Computed values

Q: What does PW6B95-D3(BJ)//ωB97X-D3(BJ) give for the reactant complex of the gas-phase abstraction Cu(dmap)2 + CH3 → Cu(CH3N(CH3)CH2C(CH3)O)(dmap) + CH4 (singlet; dmap: 1-dimethylamino-2-propoxide) (remark: not checked against measurements)?
A: The ΔH_298 with respect to the isolated reactants is -48.6 kJ/mol.

Task: estimate the ωB97M-V without VV10//ωB97X-D3(BJ) result for gaseous Cr(CO)4(NCMe) (name: (acetonitrile)tetracarbonylchromium).
Answer: total dipole moment 9.31 D